DFT results

We ran PET-OMat-S (machine-learned potential) on Y8Si5C (I-4) (+2.4% biaxial strain in the (001) plane) and found that its minimum optical phonon frequency ω_min at the Γ point (imaginary modes negative) is 44.37 cm⁻¹.

When La₅ScIn₂N₂ (I4/mmm, no. 139) is calculated with SevenNet-0 (machine-learned potential), the minimum optical phonon frequency ω_min at the Γ point (imaginary modes negative) is -29.19 cm⁻¹.

When orthorhombic nickel monogermanide ((010) biaxial strain, ε = -0.8%) is calculated with GGA-PBEsol, the minimum optical phonon frequency ω_min at the Γ point (imaginary modes negative) is 104.0 cm⁻¹.

We ran r²SCAN on 3R-silver indium oxide (uniaxial [112̄0] strain of -1%) and found that its minimum optical phonon frequency ω_min at the Γ point (imaginary modes negative) is 81.12 cm⁻¹.

When Ca₂HfOS₃ (Immm, no. 71) is calculated with AM05, the minimum optical phonon frequency ω_min at the Γ point (imaginary modes negative) is -145.7 cm⁻¹.

When indium orthovanadate (I4₁/a, no. 88) is calculated with GGA-PBEsol, the minimum optical phonon frequency ω_min at the Γ point (imaginary modes negative) is 126.9 cm⁻¹, the direction-averaged optical dielectric constant is 5.978, the mean long-wavelength refractive index is 2.445 and the optical birefringence (extraordinary minus ordinary) is -0.152.

When Co₂PtNi (I4/mmm, no. 139) ((100) biaxial strain, ε = -1%) is calculated with r²SCAN, the minimum optical phonon frequency ω_min at the Γ point (imaginary modes negative) is 143.1 cm⁻¹.

We ran GGA-PBEsol on magnesium orthovanadate (Cmce, no. 64) (biaxially strained by +1% in the (001) plane, cell otherwise fixed) and found that its minimum optical phonon frequency ω_min at the Γ point (imaginary modes negative) is 136.6 cm⁻¹, its direction-averaged optical dielectric constant is 3.775 and its mean long-wavelength refractive index is 1.943.